Simulation summary

Calculations on Ni(Me-amd)2 adsorbed on Al/Ni-terminated NiAl(110) precovered with 2.4 Me-amd per nm² (1.64 nm² cell, Me-amd: N,N'-dimethylacetamidinate) with r2SCAN+rVV10//rev-vdW-DF2 (remark: the same calculation in rev-vdW-DF2 missed its lab check on clean surfaces; an adsorbed state may be short-lived) yield an adsorption energy ΔE_ads (exothermic negative) of -1.98 eV.

With r2SCAN molecular dynamics, we obtain for the recoil ejection of Mo from the surface of initially bare Mo(100), then modified (added S: 2.5 per nm²) (kick along the outward normal to the Mo atom, which has 9 Mo-Mo and 1 Mo-S bonds to the surface and lies 0.98 Å below the highest atom, 0.79 nm² cell at 0 K, one trajectory after a recoil of 7.046 eV) a potential energy change at 15.13 fs of 1.18 eV, a potential energy change at 31.7 fs of 2.48 eV, a potential energy change at 47.5 fs of 3.43 eV, a potential energy change at 69.68 fs of 4.43 eV, a potential energy change at 95.03 fs of 5.15 eV and a potential energy change at 124.76 fs of 5.61 eV.

With r2SCAN+rVV10, we obtain for adsorbed CF2 on bare Ag(111) (coverage 0.87 per nm², intact) (remark: this method missed its lab check) an adsorbate binding energy E_b (more negative = stronger binding) of -1.00 eV.

With RPBE ΔSCF on r2SCAN+rVV10 geometries, we obtain for an S atom (in C2H5S; bonded to C, and to 4 Ti of the surface) of reacted EtSH (split into C2H5S (on Ti) and H (on Ti)) on adsorbate-free Ti (0001) facet (coverage 0.84 per nm²) (remark: not checked against measurements; other products may be lower) a core-level S 2p3/2 binding-energy shift (relative to S bonded to H and C in gaseous EtSH, after adding the adsorbate-free surface's work function) of -2.12 eV.

Calculations on interstitial O near the interface of amorphous SiO2 on amorphous InGaZnO4 (model 2) (5.2 Å into the amorphous InGaZnO4 from interface 2, bonded to 1 O at charge +2, bonded to 1 Si + 2 Zn at charge -2, Fermi level at the VBM of amorphous InGaZnO4, against O2 molecules) with HSE06 (remark: one site in one model; the defect moves or rebonds away from this site; not checked against measurements) yield an E_f (q = 0) of 1.25 eV.

Calculations on the band of the Si-H stretch of SiH bonded to three Si (one mode per cell) at the reacting site after the step SiH2Cl2(g) → SiH2Cl* + Cl* (at two neighbouring top atoms (bare Si and bare Si)) on otherwise H-terminated Si(111) (1.2 nm² cell) with r2SCAN+rVV10 (remark: the product may have lower forms) yield a harmonic vibrational wavenumber ν̃ of 2178 cm⁻¹, an anharmonic wavenumber ν̃_anh (Morse approximation) of 2100 cm⁻¹ and an ω_harm (D in place of H) of 1566 cm⁻¹.

With r2SCAN+rVV10, we obtain for boron and yttrium co-doped AlN, hexagonal BN-like polymorph with planarity enforced, 8.33% and 8.33% of cation sites respectively (stress-free, one quasi-random Al40B4Y4N48 cell) a mean Bader net atomic charge on aluminum of 2.51 e, a mean Bader net atomic charge on boron of 2.22 e, a mean Bader net atomic charge on yttrium of 1.96 e and a mean Bader net atomic charge on nitrogen of -2.44 e.

With ωB97M-V//ωB97X-D3(BJ), we obtain for the vapor-phase ligand metathesis of AlF3 with BBr3 giving AlBrF2 and BBr2F a quantum tunnelling correction factor at 100 °C from the Eckart model for the highest transition state of 1, a quantum tunnelling correction factor at 200 °C from the Eckart model for the highest transition state of 1, a quantum tunnelling correction factor at 300 °C from the Eckart model for the highest transition state of 1 and a quantum tunnelling correction factor at 400 °C from the Eckart model for the highest transition state of 1.

With r2SCAN on r2SCAN+rVV10 geometries, we obtain for a T-phase (P42/nmc) HfO2 (101) film with 5 layers of metal ions and vacuum on both sides (indexed on a 3.6 × 3.6 × 5.2 Å cell, with 3 NH3 taken up on each face per 45 Å² cell) (remark: not checked against measurements; the bare film is only metastable; it may have no barrier to the lower form; only metastable) a [E(slab + n NH3) − E(bare slab) − n E(NH3)]/n of -0.946 eV.

Calculations on Ga single atom on freestanding graphene with a one-hexagon pore whose 6 edge atoms are singly passivated by F (at the transition state for passing through) with r2SCAN+rVV10 yield an atom–sheet distance, measured from the sheet's mid-plane of 2.24 Å, a Ga Bader charge of 0.75 e, a Hirshfeld moment on Ga of 0.04 Bohr magnetons, a total spin magnetic moment of 1 Bohr magnetons, a shortest Ga-F distance of 2.05 Å and an E_def(sheet) of 1.13 eV.

With r2SCAN+rVV10, we obtain for polar Pca2₁ ZrO2 containing Ga on 6.25% of cation sites together with compensating O-site vacancies on 1.56% of O sites ((111) film at 0% biaxial strain, one quasi-random Zr30Ga2O63 cell, uniform polarization reversal with the polar and spacer layers swapping roles) (remark: not checked against measurements) a polarisation switching barrier of 27.7 meV per formula unit, a relative energy of the reversed state (initial state = 0, dopants not redistributed) of 21.4 meV per formula unit, a switched charge density along c divided by two (P_s) of 41.7 μC/cm2 and an out-of-plane P_s of 24.3 μC/cm2.

With LAK on r2SCAN geometries, we obtain for an In atom (bonded to 6 O; 3.91 Å from the defect) at an O vacancy (charge +2; the missing O was bonded to 2 Ga and 1 Zn; nearest metals Ga at 1.8 Å, Zn at 1.9 Å, Ga at 2.7 Å, Ga at 2.7 Å and Ga at 3.4 Å) in amorphous In-Ga-Zn oxide (In:Ga:Zn = 2:1:1) (remark: such values missed their lab check, which had only other elements; a learned potential made the glass) a C_Q(¹¹⁵In) of -140 MHz.

With r2SCAN+rVV10, we obtain for the point defect W_i in Mg3CdTe4 in P-43m (an ordered alloy) (remark: this charge state isn't settled) a Bader charge of the W atom in charge state +2 of 0.61 e and a Bader charge of the W atom in charge state +1 of 0.30 e.

Calculations on gaseous CrI3 (name: chromium triiodide) with binary-encounter-Bethe (BEB) theory on G0W0 levels//ωB97X-D3(BJ) (remark: not checked against measurements) yield an electron-impact ionisation rate coefficient for Maxwellian electrons at kT = 2 eV of 1e-15 m³/s, an electron-impact ionisation rate coefficient for Maxwellian electrons at kT = 3 eV of 7.4e-15 m³/s, an electron-impact ionisation rate coefficient for Maxwellian electrons at kT = 5 eV of 4.1e-14 m³/s and an electron-impact ionisation rate coefficient for Maxwellian electrons at kT = 10 eV of 1.8e-13 m³/s.

With RPBE on r2SCAN geometries, we obtain for Pt diffusing interstitially in TaN in P-6m2 (remark: not checked against measurements) a ΔE (true interstitial − most stable form, on a host atom's site) of 1.33 eV.

With PBEsol on HSE06 geometries, we obtain for the Li_Zn–Mg_Zn complex in InGaZnO4 in P2/m (Ga and Zn ordered in rows, charge +1, spin 1, about Cs symmetry, nucleus: Zn with 4 O at 1.96 to 2.04 Å, 2.04 Å from the atom with the most spin, mean of 2 alike) a quadrupole coupling constant of ⁶⁷Zn of 9.88 MHz and a Voronoi spin population of the atom of 0.012 electrons.

Calculations on the reaction Ga* + en(g) → Ga(en)* (en = ethylenediamine) at a top Ga atom (originally bonded to 3 F and 2 O) on (010) surface of fluorinated β-Ga2O3, 11.6 F atoms/nm² (1.37 nm² cell) with ωB97M-V//r2SCAN+rVV10 (remark: not checked against measurements; the surface is metastable, as it has a lower form) yield an energy of reaction for ligand uptake of -3.35 eV.

With DD-r2SCAN, we obtain for the B_C–Cl_C complex in 4H-SiC (in its lowest form at each charge) (remark: not checked against measurements) a relaxation volume in charge state +1 with the Fermi level at the valence band maximum of 15.8 Å³, a relaxation volume for q = +1, E_F at the CBM of 16.3 Å³, a rate of change of the formation energy with equibiaxial tensile strain in (001), charge +1, Fermi level at the top of the valence band of -451 meV/%, a strain derivative of the defect formation energy for uniaxial stress along [100] (tensile strain positive), charge state +1, E_F at the VBM, minimum over defect orientations of -181 meV/% and a max. dE_f/dε over orientations (uniaxial stress ∥ [100], tensile ε > 0, q = +1, E_F = E_VBM) of -177 meV/%.

Calculations on α-PbO2-type TiO2 with 4 V for Ti and 1 Ti vacancy in 16 formula units (lowest arrangement found, stress-free, space group C2) with r2SCAN+rVV10 (remark: not checked against measurements; the α-PbO2-type cell's phonons weren't tested) yield an avg. bond distance for Ti of 1.934 Å, an effective coordination number of Ti of 5.4, an avg. bond distance for V of 1.767 Å and an effective coordination number of V of 4.

Calculations on an O atom (bonded to 1 In, 1 Ga and 1 Zn; 3.44 Å from the defect) at interstitial H (charge -1; as a hydroxyl; nearest metals Zn at 2.3 Å, Zn at 2.4 Å, Ga at 2.6 Å, In at 2.6 Å and In at 3.0 Å) in a-In–Ga–Zn–O with cation ratio In:Ga:Zn = 1:3:2 with LAK on r2SCAN geometries (remark: such values missed their lab check; a learned potential made the glass; metals trap two of the electrons, and in HSE06 such forms are almost never as stable as charge +1) yield a ¹⁷O quadrupole coupling constant (C_Q) of 4.59 MHz.

With G0W0@ωB97X-D3(BJ)//ωB97X-D3(BJ), we obtain for gaseous Mo(tBu)Cl5 (name: (tert-butyl)pentachloromolybdenum) (remark: not checked against measurements) a binding energy of occupied level 7, counted from the highest, with levels of like energy grouped of 12.3 eV, a binding energy of occupied level 8, counted from the highest, with levels of like energy grouped of 12.5 eV, a binding energy of occupied level 9, counted from the highest, with levels of like energy grouped of 12.9 eV, a binding energy of occupied level 10, counted from the highest, with levels of like energy grouped of 13.3 eV, a binding energy of occupied level 11, counted from the highest, with levels of like energy grouped of 13.4 eV and a binding energy of occupied level 12, counted from the highest, with levels of like energy grouped of 13.6 eV.

With ωB97M-V//r2SCAN+rVV10, we obtain for HNMe2 adsorbed on fluorinated hexagonal La2O3(0001), with 15.0 F per nm² (coverage 0.83 per nm², intact) (remark: not checked against measurements; one of several forms of this termination; the surface is metastable, as it has a lower form) an adsorbate binding energy E_b (more negative = stronger binding) of -1.16 eV.

Calculations on the reaction cyclo[CH(O)CHCHCHCHCH]* → cyclo[CCHCH(O)CHCHCH]* + H* on W(110) with RPBE//rev-vdW-DF2 yield a barrier height from the adsorbed reactant to the transition state of 0.68 eV.

Calculations on a Cl atom (bonded to Ti of the surface; one of 2 alike) of reacted MoOCl4 (split into Cl2Mo (on Si and Ti), O (on Si and Ti) and 2 × Cl (on Ti)) on bare TiSi2 (001) substrate (C54 phase) (coverage 0.64 per nm²) with r2SCAN on r2SCAN+rVV10 geometries (remark: the thin slab distorts; the surface is metastable, as it has a lower form; other products may be lower) yield a ground-state Bader charge of Cl of -0.62 e, a Bader atomic charge q(Cl) in the core-hole final state, hole charge counted of -0.01 e and an increase in the adsorbate's Bader electron population with the core hole (an overestimate of the charge transfer) of 0.49.

With PBEsol (partly with r2SCAN force constants) + T-matrix and Boltzmann transport, we obtain for N on Se's site in zinc-blende ZnSe in F-43m (charge -1, no free-carrier scattering, 1e20 defects/cm³) (remark: the same calculation in r2SCAN missed its lab check on dopants that give free carriers; the defect's scattering is probably a little low) a mean inverse phonon lifetime at 0.5 THz from defect-induced force-constant changes alone of 0.020 ns⁻¹, a mean inverse phonon lifetime at 1 THz from defect-induced force-constant changes alone of 0.57 ns⁻¹, a mean inverse phonon lifetime at 1.5 THz from defect-induced force-constant changes alone of 6.8 ns⁻¹, a mean inverse phonon lifetime at 2 THz from defect-induced force-constant changes alone of 44 ns⁻¹ and a mean inverse phonon lifetime at 3 THz from defect-induced force-constant changes alone of 100 ns⁻¹.

With optB88-vdW//rev-vdW-DF2, we obtain for the elementary step Si2H6* → SiH3SiH2* + H* on the Co/Si-terminated CoSi(100) surface precovered by 0.6 iPr-dad nm⁻² (1.56 nm² cell, iPr-dad: 1,4-diisopropyl-1,4-diazabutadiene) (remark: the same calculation in rev-vdW-DF2 missed its lab check on clean surfaces' barriers; the clean surface's value is doubtful; the clean surface's cell may differ in width) a change in transition-state energy from the clean surface, with both energies relative to the gas of -0.08 eV.

Calculations on the ligand transfer F* + Al(CH3)3 → CH3* + AlF(CH3)2, which hands CH3 to a top La atom (originally bonded to 9 F; already with 2 CH3 in place of as many F) on LaF3 (0001) (1.33 nm² cell) with r2SCAN+rVV10 (remark: not checked against measurements; the ligand ends on another atom) yield an energy change of reaction, separated reactants to products after desorption of 0.86 eV and a ΔE_des of the gaseous product of 1.18 eV.

Calculations on CdTe in F-43m (in shear on (001) along [110], other stresses relaxed) with r2SCAN yield a volume strain ε_V under 1.4% applied shear strain of 0.0 %, a volume strain ε_V under 3.5% applied shear strain of 0.0 %, a volume strain ε_V under 7% applied shear strain of -0.1 %, a volume strain ε_V under 10.5% applied shear strain of -0.3 %, a volume strain ε_V under 14% applied shear strain of -0.6 % and a volume strain ε_V under 17.5% applied shear strain of -1.0 %.

With LDA on r2SCAN+rVV10 geometries, we obtain for a self-supporting (110) sphalerite-type GaN film (F-43m) containing 10 cation layers (indexed on a 4.5 × 4.5 × 4.5 Å cell, 2×2 cell, with 6 H2O taken up on each face per 57 Å² cell) (remark: not checked against measurements; some molecules are loosely bound and turn easily; sensitive to the arrangement of H) a size of the vacuum-level shift from one face to the other of 0.01 eV.

Calculations on an In atom (bonded to 6 O; 3.71 Å from the defect) at an O vacancy holding one H (charge -1; as H on metal; the missing O was bonded to 4 In; nearest metals In at 2.0 Å, In at 2.2 Å, In at 2.3 Å, In at 2.6 Å and Zn at 3.5 Å) in amorphous InZnO_x (In/Zn = 2/1) with HSE06 on r2SCAN geometries (remark: such values missed their lab check, which had only other elements; a learned potential made the glass; it may ionize in a larger cell; metals trap two of the electrons, and in HSE06 such forms are almost never as stable as charge +1; the sign means little, as η is near 1) yield a C_Q(¹¹⁵In) of 111 MHz.

Calculations on a single interstitial La atom in a-W50Si20N30 (relaxed from the largest voids, mean over sites) with r2SCAN (remark: this method missed its lab check; a learned potential made the glass; other atoms move most in some hops; some hops end in hardly any well; single hops understate the barrier to diffusion) yield an E_m of the easiest single hop of 3.23 eV and an E_sol at the TS of the minimum-barrier hop (vs. bulk La) of 1.57 eV.

With rev-vdW-DF2, we obtain for the Pt(c-CH2CH2CHCHCH2CHCHCH)(CH3)2 adsorbate on the (111) facet of Pt (remark: an adsorbate's ring lies on the surface, and has nearly left its metal) a net charge of the adsorbed species by Bader analysis of 0.37 e, a change in work function due to adsorption of one adsorbate per 1.69 nm² of -1.11 eV and a highest adsorbate normal-mode frequency (harmonic approximation) of 3031 cm⁻¹.